Calculated properties

| compound | system | method | remark | result |
|---|---|---|---|---|
| Si28B6P4O75 glass (a borophosphosilicate with Si, B and P in the atomic proportions 14:3:2) | reaction B-O + H2S → B-SH + H-O of one molecule with one B-O bond, mean over 3 typical bonds | r2SCAN+rVV10 | this method missed its lab check on reaction energies; the glass is a bond-switching model; at some sites the attacked bond doesn't fully break | overall reaction energy from the free gas molecule and guest-free glass to the product (negative if downhill) 0.87 eV |
| 4H-SiC(11-20), clean before adsorbing 18.6 H nm⁻² | removal of one surface atom as SiH3(g), 1.07 nm² cell | rev-vdW-DF2//r2SCAN+rVV10 | not checked against measurements; a rebuilt layer, which a real surface needn't reach; an upper bound | energy of removal at the most favourable site found, using surface ligands where any are needed 3.05 eV |
| GaN | nearest-neighbor B_{Ga}–Fe_{Ga} pair, charge +1, spin 3, about C1 symmetry, nucleus: Ga with 4 N at 1.93 to 1.94 Å, 4.49 Å from the atom with the most spin | HSE06 | a state with opposed spins is lower; not HSE06's ground state; the isotropic part lacks core polarization | gallium-69 hyperfine parameter along the principal axis of weakest coupling -16.2 MHz; middle principal value of A(⁶⁹Ga) by magnitude -16.6 MHz; principal value of A(⁶⁹Ga) with the greatest magnitude -16.8 MHz |
| amorphous oxide of Ga and Zn in the atomic ratio 2:1 | Zn atom (bonded to 4 O and 1 H; to 4 O without the defect; 1.75 Å from the defect) at interstitial H (charge -1; as H on metal; nearest metals Ga at 1.7 Å, Zn at 1.8 Å, Ga at 2.2 Å, Zn at 3.0 Å and Ga at 3.1 Å) | LAK on r2SCAN geometries | such values missed their lab check; a learned potential made the glass; usually not the lowest form at this charge | ⁶⁷Zn quadrupolar coupling constant C_Q -9.4 MHz |
| Ni_2 cluster on the clean wurtzite ZnO(10-10) surface | lowest form found, unreacted with the surface | rev-vdW-DF2 | the same calculation in r2SCAN+rVV10 missed its lab check | energy per metal atom referenced to the bulk phase of the metal 1.80 eV |
| baddeleyite-type HfO2 | nearest-neighbor Sc_{Hf}–Ti_{Hf} pair, charge 0, spin 1/2, about C1 symmetry, nucleus: Ti with 7 O at 1.82 to 2.36 Å, part of the defect, 4.23 Å from the atom with the most spin | r2SCAN on HSE06 geometries | a lower, rearranged state exists | Voronoi spin population of the atom -0.002 electrons |
| gaseous GaCl2(AsH3) | name: (arsine)dichlorogallium | binary-encounter-Bethe (BEB) theory on Hartree-Fock orbitals with an ωB97M-V threshold | this method missed its lab check | total electron-impact ionization cross section at the peak 14.1 Å² |
| Ru(CH3)F4 on the Al/Ru-terminated (110) surface of RuAl | - | RPBE//rev-vdW-DF2 | the same calculation in rev-vdW-DF2 missed its lab check; some starts fell apart, so it may be short-lived | ΔEf [Ru(s), CH4(g), HF(g), H2(g) reference] 1.04 eV |